{"formula": "Rb6CaCl8", "sg": "R-3", "xc": "r2SCAN+rVV10", "energy spacing of the two uppermost valence bands [eV]": 0.00}